Computed values

r²SCAN run on Sr2Pb2GdCu3O8 (P4/mmm) (remark: has imaginary modes; without LO-TO splitting) finished: highest zone-center phonon = 627 cm⁻¹